With MN12-SX, we obtain for CsCl-type CoSi (Pm-3m) a density of states within about 0.4 eV of the Fermi level of 0.097 states/eV per atom, a spin polarisation near the Fermi level of 47.10 % and a largest spin moment on one atom of 1.062 μB.
Calculations on W5Ta2Mo2 (No. 71) with OFR2 yield a density of states within about 0.4 eV of the Fermi level of 0.396 states/eV per atom.
Calculations on a two-dimensional (2D) nanosheet of Cu2Sb2Se5 with r2SCAN+SOC yield a density of states within about 0.4 eV of the Fermi level of 0.542 states/eV per atom.
Calculations on La3Pt2Cu2Ge4 (No. 71) with r2SCAN+SOC yield a density of states within about 0.4 eV of the Fermi level of 0.579 states/eV per atom.
Calculations on the Sc_Co defect in L10 CoPt (No. 123) (1 of 16 replaced) with DFT (PBEsol) yield a density of states within about 0.4 eV of the Fermi level of 1.122 states/eV per atom, a spin polarisation near the Fermi level of -56.36 %, a net spin moment of the cell of 33.23 μB and a largest spin moment on one atom of 1.942 μB.
With HSE06 hybrid DFT, we obtain for the Ga_Sn defect in Sr2Ni4SnAs3 (No. 115) (1 of 4 replaced) a density of states within about 0.4 eV of the Fermi level of 0.425 states/eV per atom.
With r2SCAN meta-GGA, we obtain for ordered In3Se0.25S0.75 (No. 166) a density of states within about 0.4 eV of the Fermi level of 0.348 states/eV per atom and an energy of mixing from In3Se and In3S in the R-3m structure of 2.629 meV/atom.
Calculations on the Pt_Cu defect in Au3Cu2 (No. 139) (1 of 10 replaced) with HISS yield a density of states within about 0.4 eV of the Fermi level of 0.207 states/eV per atom.
Calculations on the V_Si⁰ defect in Sc2Co2Si (No. 2) (supercell size: 30 atoms) with HISS (remark: doubtful: the average over energy may be far from the value at the Fermi level itself, and can even change the other way) yield a density of states within about 0.4 eV of the Fermi level of 0.467 states/eV per atom.
Calculations on the S_Se⁰ defect (next to 3 Mo) in NbMo3S4Se4 (No. 187) (supercell size: 36 atoms) with HISS yield a density of states within about 0.4 eV of the Fermi level of 0.167 states/eV per atom.
Calculations on the B_N defect in MoN (No. 156) (1 of 18 replaced) with HSE06 hybrid DFT yield a density of states within about 0.4 eV of the Fermi level of 0.417 states/eV per atom.
Calculations on Ag2RhI6 (R-3) with DFT-LDA yield a density of states within about 0.4 eV of the Fermi level of 0.772 states/eV per atom.